Simulation summary

Compound; Symmetry; Method; Result
GaIr2Li5Si2; No. 166; DFT (r2SCAN); "wavenumber of the softest optical phonon 41 cm-1; maximum zone-center phonon frequency without the nonanalytic correction 524 cm-1; rms vibrational wavenumber 307 cm-1"
caustic soda (NaOH); No. 14; r2SCAN+rVV10; "wavenumber of the softest optical phonon 92 cm-1; maximum phonon frequency ω_max at Γ (with NAC) 3656 cm-1; vibrational frequency of sodium moving in phase with its own copies 213 cm-1"
KCuSe; P63/mmc; r2SCAN+rVV10; "wavenumber of the softest optical phonon 54 cm-1; maximum phonon frequency ω_max at Γ (with NAC) 218 cm-1; vibrational frequency of potassium moving in phase with its own copies 125 cm-1"
ThRb2F6; No. 189; r2SCAN+rVV10; "wavenumber of the softest optical phonon 56 cm-1; maximum phonon frequency ω_max at Γ (with NAC) 447 cm-1; summed width of the hyperbolic frequency windows 171 cm-1"
orthorhombic calcium dichloride; No. 58; r2SCAN+rVV10; "wavenumber of the softest optical phonon 61 cm-1; highest phonon frequency 325 cm-1"
PbCl2-type barium bromochloride; No. 62; r2SCAN+rVV10; "wavenumber of the softest optical phonon 52 cm-1; maximum phonon frequency ω_max at Γ (with NAC) 224 cm-1; summed width of the hyperbolic frequency windows 88 cm-1; frequency of the softest polar mode 67 cm-1"
BiTlNa2; No. 225; r2SCAN+rVV10; "wavenumber of the softest optical phonon 26 cm-1; maximum phonon frequency ω_max at Γ (with NAC) 159 cm-1; vibrational frequency of thallium moving in phase with its own copies 38 cm-1"
CuNaTe; No. 129; r2SCAN+rVV10; "wavenumber of the softest optical phonon -26 cm-1; maximum phonon frequency ω_max at Γ (with NAC) 188 cm-1"
lead chlorobromide (PbBrCl); No. 129; r2SCAN+rVV10; "wavenumber of the softest optical phonon -2 cm-1; maximum phonon frequency ω_max at Γ (with NAC) 233 cm-1"
vanadium dioxide fluoride (VO2F); No. 62; r2SCAN+rVV10; "wavenumber of the softest optical phonon 54 cm-1; maximum phonon frequency ω_max at Γ (with NAC) 1115 cm-1"
U5K8Cs2O20; No. 12; r2SCAN+rVV10; "wavenumber of the softest optical phonon 30 cm-1; maximum phonon frequency ω_max at Γ (with NAC) 779 cm-1; vibrational frequency of potassium moving in phase with its own copies 124 cm-1"
K2RbF7; No. 12; r2SCAN+rVV10; "wavenumber of the softest optical phonon 30 cm-1; maximum phonon frequency ω_max at Γ (with NAC) 604 cm-1; summed width of the hyperbolic frequency windows 357 cm-1"